Calculated properties

| Crystal | Symmetry | Case | Method | Remark | Result |
|---|---|---|---|---|---|
| ordered Hf₀.₅Ti₀.₅N | P-3m1 | (10-10) facet, film 7.9 angstroms in thickness | PBEsol | - | work function φ 4.1 eV |
| NiSi | - | (100) slab, approximately 8 Å thick | PBEsol | - | work function φ 4.9 eV |
| Li₃As | P6/mmm | (11-20) facet, film 6.8 angstroms in thickness | r2SCAN+D3(BJ) | - | ionization energy 4.1 eV |
| Al₃BN₄ | P-43m | - | rev-vdW-DF2 | - | largest normal-mode wavenumber at the simulation cell's Brillouin-zone center 756.9 1/cm; ΔE_mix vs. F-43m BN and F-43m AlN 219.7 meV/atom |
| ordered W₀.₆Mo₀.₄ | C2/m | (100) facet, film 10.6 angstroms in thickness | PBEsol | - | work function φ 4.2 eV |
| TiAl₂ | - | (001) slab, approximately 12 Å thick | r2SCAN | - | work function φ 4.3 eV |
| MgAgAs-type TiPtGe | - | (110) facet, film 10.5 angstroms in thickness | HSE06 | - | computed minimum direct band gap 0.457 eV |
| WTe₂ | - | Mo on the W site (Mo_W) in a sheet, site fraction 1/12 | LDA | - | conduction band minimum below the vacuum level 3.8 eV |
| MoWO4Cl4 | Pm | - | LDA | doubtful | mh* (harmonic average over directions) 1.777 m₀ |
| ordered Mg₀.₂Zn₀.₈Te | R3m | - | PET-OMat-S (machine-learned potential) | - | lowest zone-center optical phonon frequency (negative if imaginary) 24.54 1/cm |
| MnVBi₂ | P-3m1 | (11-20) facet, film 6.3 angstroms in thickness | PBE | - | magnetic moment 1.4 Bohr magnetons per atom |
| PbF₂ | Fm-3m | (111) facet, film 13.8 angstroms in thickness | PBE | doubtful | average distance from each atom to its closest neighbor 2.487 Å; slab thickness between the outermost nuclei 11.61 Å; smallest interatomic separation 2.447 Å |